DFT results

| compound | system | functional | remark | result |
|---|---|---|---|---|
| cyclic surface species [C(CH2CH3)(SiI3)CHCHCHCH] on the Si termination of NiSi2(111) | - | rev-vdW-DF2 | - | ΔE_ZPE upon adsorption 0.01 eV; Bader net charge Q_ads -1.10 e; work function change upon adsorption at one adsorbate per 1.54 nm² -0.07 eV; highest adsorbate normal-mode frequency (harmonic approximation) 3110 cm^-1 |
| N2 adsorbed on the Ru(0001) surface | - | rev-vdW-DF2 | - | ΔE_ZPE upon adsorption 0.06 eV; Bader net charge Q_ads -0.23 e; work function change upon adsorption at one adsorbate per 1.02 nm² 0.03 eV; highest adsorbate normal-mode frequency (harmonic approximation) 2135 cm^-1 |
| WBr5 on Si-terminated tetragonal WSi2(112) | - | rev-vdW-DF2 | - | ΔE_ZPE upon adsorption 0.02 eV; Bader net charge Q_ads -1.31 e; work function change upon adsorption at one adsorbate per 1.24 nm² 0.68 eV; highest adsorbate normal-mode frequency (harmonic approximation) 213 cm^-1 |
| SiO adsorbed on Mo(110) | - | rev-vdW-DF2 | - | ΔE_ZPE upon adsorption 0.04 eV; Bader net charge Q_ads -0.80 e; work function change upon adsorption at one adsorbate per 1.12 nm² 0.03 eV; highest adsorbate normal-mode frequency (harmonic approximation) 612 cm^-1 |
| MoO2I surface species on a Mo3Si(110) slab with silicon termination | - | rev-vdW-DF2 | - | ΔE_ZPE upon adsorption 0.04 eV; Bader net charge Q_ads -1.90 e; work function change upon adsorption at one adsorbate per 1.35 nm² 0.23 eV; highest adsorbate normal-mode frequency (harmonic approximation) 638 cm^-1 |
| SiH3OCH(CH2N(CH3)2)(CH3)(ad) on the nickel (111) crystal face | - | rev-vdW-DF2 | - | ΔE_ZPE upon adsorption -0.08 eV; Bader net charge Q_ads 0.13 e; work function change upon adsorption at one adsorbate per 0.85 nm² -0.47 eV; highest adsorbate normal-mode frequency (harmonic approximation) 3049 cm^-1 |
| WH2Cp2 adsorbed on W(110) | - | rev-vdW-DF2 | some starts fell apart, so it may be short-lived | ΔE_ZPE upon adsorption -0.15 eV; Bader net charge Q_ads -1.32 e; work function change upon adsorption at one adsorbate per 1.78 nm² -1.00 eV; highest adsorbate normal-mode frequency (harmonic approximation) 3155 cm^-1 |
| SiH3N(CH3)2(ads) on the mixed Si–Ti termination of C54-TiSi2(131) (unit cell edges a < b < c) | - | rev-vdW-DF2 | some starts fell apart, so it may be short-lived | ΔE_ZPE upon adsorption 0.01 eV; Bader net charge Q_ads -0.57 e; work function change upon adsorption at one adsorbate per 1.11 nm² -0.33 eV; highest adsorbate normal-mode frequency (harmonic approximation) 3030 cm^-1 |
| SiHI3 surface species on a CoSi2(111) slab with silicon termination | - | rev-vdW-DF2 | - | ΔE_ZPE upon adsorption 0.01 eV; Bader net charge Q_ads 0.00 e; work function change upon adsorption at one adsorbate per 1.12 nm² -0.30 eV; highest adsorbate normal-mode frequency (harmonic approximation) 2173 cm^-1 |
| cyclo[CH2CH2CH2CH2CH2CH2] adsorbed on Cu(111) | - | rev-vdW-DF2 | - | ΔE_ZPE upon adsorption -0.04 eV; Bader net charge Q_ads -0.02 e; work function change upon adsorption at one adsorbate per 0.9 nm² -0.56 eV; highest adsorbate normal-mode frequency (harmonic approximation) 2958 cm^-1 |
| (CH3)2NNH2 adsorbed on the Rh(111) surface | - | rev-vdW-DF2 | - | ΔE_ZPE upon adsorption 0.06 eV; Bader net charge Q_ads 0.26 e; work function change upon adsorption at one adsorbate per 1.01 nm² -1.71 eV; highest adsorbate normal-mode frequency (harmonic approximation) 3374 cm^-1 |
| Ir(acac)(CO)2 adsorbed on Al/Ir-terminated IrAl(110) | acac: acetylacetonate | rev-vdW-DF2 | - | ΔE_ZPE upon adsorption -0.02 eV; Bader net charge Q_ads -0.77 e; work function change upon adsorption at one adsorbate per 1.79 nm² -0.39 eV; highest adsorbate normal-mode frequency (harmonic approximation) 3116 cm^-1 |
| SiBr2 surface species on a NbSi2(10-12) slab with silicon termination | - | rev-vdW-DF2 | - | ΔE_ZPE upon adsorption 0.03 eV; Bader net charge Q_ads -0.34 e; work function change upon adsorption at one adsorbate per 1.53 nm² -0.03 eV; highest adsorbate normal-mode frequency (harmonic approximation) 444 cm^-1 |
| CH2NH adsorbed on Sc/Si-terminated ScSi(010) (axes c < a < b) | - | rev-vdW-DF2 | - | ΔE_ZPE upon adsorption -0.03 eV; Bader net charge Q_ads -1.10 e; work function change upon adsorption at one adsorbate per 1.16 nm² 0.29 eV; highest adsorbate normal-mode frequency (harmonic approximation) 3403 cm^-1 |
| iPr-dad adsorbed on Al/Ni-terminated NiAl(110) | iPr-dad: 1,4-diisopropyl-1,4-diazabutadiene | rev-vdW-DF2 | - | ΔE_ZPE upon adsorption 0.03 eV; Bader net charge Q_ads -1.28 e; work function change upon adsorption at one adsorbate per 1.64 nm² -0.75 eV; highest adsorbate normal-mode frequency (harmonic approximation) 3014 cm^-1 |
| CH3CN adsorbed on the Al/Co-terminated CoAl(110) surface | - | rev-vdW-DF2 | - | ΔE_ZPE upon adsorption 0.04 eV; Bader net charge Q_ads -1.30 e; work function change upon adsorption at one adsorbate per 0.91 nm² -0.50 eV; highest adsorbate normal-mode frequency (harmonic approximation) 3018 cm^-1 |
| cyclo[CH(SiH3)CHCHCHCH] adsorbed on Si-terminated tetragonal MoSi2(112) | - | rev-vdW-DF2 | - | ΔE_ZPE upon adsorption 0.03 eV; Bader net charge Q_ads -1.05 e; work function change upon adsorption at one adsorbate per 1.24 nm² -0.20 eV; highest adsorbate normal-mode frequency (harmonic approximation) 3109 cm^-1 |
| CO2 adsorbed on Si-terminated ZrSi2(021) (axes c < a < b) | - | rev-vdW-DF2 | - | ΔE_ZPE upon adsorption 0.01 eV; Bader net charge Q_ads -1.47 e; work function change upon adsorption at one adsorbate per 0.92 nm² 0.26 eV; highest adsorbate normal-mode frequency (harmonic approximation) 1411 cm^-1 |
| AlHCl2 adsorbed on Al-terminated γ-TiAl(110) | - | rev-vdW-DF2 | - | ΔE_ZPE upon adsorption 0.03 eV; Bader net charge Q_ads -1.32 e; work function change upon adsorption at one adsorbate per 1.37 nm² 0.37 eV; highest adsorbate normal-mode frequency (harmonic approximation) 1284 cm^-1 |
| IrCp(CO)2 adsorbed on Ir(111) | - | rev-vdW-DF2 | - | ΔE_ZPE upon adsorption -0.05 eV; Bader net charge Q_ads -0.19 e; work function change upon adsorption at one adsorbate per 1.61 nm² -0.41 eV; highest adsorbate normal-mode frequency (harmonic approximation) 3087 cm^-1 |
| cyclic surface species [CH(CH2CH3)CH2CH2CH2CH2] on the Al termination of RuAl(100) | - | rev-vdW-DF2 | - | ΔE_ZPE upon adsorption -0.03 eV; Bader net charge Q_ads -0.14 e; work function change upon adsorption at one adsorbate per 1.07 nm² -0.29 eV; highest adsorbate normal-mode frequency (harmonic approximation) 3005 cm^-1 |
| CO2 adsorbed on the N termination of epsilon-TaN(10-11) | - | rev-vdW-DF2 | - | ΔE_ZPE upon adsorption -0.02 eV; Bader net charge Q_ads -1.65 e; work function change upon adsorption at one adsorbate per 1.12 nm² 0.44 eV; highest adsorbate normal-mode frequency (harmonic approximation) 1209 cm^-1 |
| Al(CH3CH(CH2)CH3)2Cl adsorbed on Al-terminated θ-CuAl2(001) | - | rev-vdW-DF2 | - | ΔE_ZPE upon adsorption -0.01 eV; Bader net charge Q_ads -0.50 e; work function change upon adsorption at one adsorbate per 1.83 nm² 0.04 eV; highest adsorbate normal-mode frequency (harmonic approximation) 3014 cm^-1 |
| SiF4 surface species on a TaSi2(10-12) slab with silicon termination | - | rev-vdW-DF2 | - | ΔE_ZPE upon adsorption 0.02 eV; Bader net charge Q_ads -0.06 e; work function change upon adsorption at one adsorbate per 1.53 nm² -0.02 eV; highest adsorbate normal-mode frequency (harmonic approximation) 983 cm^-1 |
| Al(CH3O)I2 surface species on an Al3Ta(110) slab with aluminum termination | - | rev-vdW-DF2 | - | ΔE_ZPE upon adsorption 0.02 eV; Bader net charge Q_ads -0.92 e; work function change upon adsorption at one adsorbate per 1.4 nm² 0.05 eV; highest adsorbate normal-mode frequency (harmonic approximation) 3013 cm^-1 |
| TiI3 adsorbed on the Si/Ti-terminated Ti5Si3(0001) surface | - | rev-vdW-DF2 | - | ΔE_ZPE upon adsorption 0.02 eV; Bader net charge Q_ads -0.38 e; work function change upon adsorption at one adsorbate per 1.44 nm² 0.17 eV; highest adsorbate normal-mode frequency (harmonic approximation) 209 cm^-1 |
| RhCp(CO)2 adsorbed on Si-terminated MnP-type RhSi(011) (axes b < a < c) | - | rev-vdW-DF2 | some starts fell apart, so it may be short-lived | ΔE_ZPE upon adsorption -0.01 eV; Bader net charge Q_ads -0.41 e; work function change upon adsorption at one adsorbate per 1.58 nm² -0.45 eV; highest adsorbate normal-mode frequency (harmonic approximation) 3163 cm^-1 |
| CH2CHCHCH2 adsorbed on the N/Ti-terminated TiN(100) surface | - | rev-vdW-DF2 | - | ΔE_ZPE upon adsorption -0.01 eV; Bader net charge Q_ads -0.94 e; work function change upon adsorption at one adsorbate per 1.07 nm² 0.62 eV; highest adsorbate normal-mode frequency (harmonic approximation) 3024 cm^-1 |